DFT results

BEEF-vdW predicts that ordered SrSe₀.₈Te₀.₂ (No. 71) (+1.2% uniaxial strain along [001]) has a calculated minimum direct energy gap of 2.323 eV.